Q: What does DFT (r2SCAN) give for SnGe5O12 (space group P-31m)?
A: The crystal density is 6.47 g cm⁻³, the decomposition energy ΔEd (compound minus competing phases) is 72 meV per atom and the cohesive energy of the solid is 4.91 eV atom⁻¹.

Task: estimate the DFT (r2SCAN) result for ordered Au3Sn0.5Ge1.5Si3P6 (space group R3m).
Answer: calculated E_gap 0.36 eV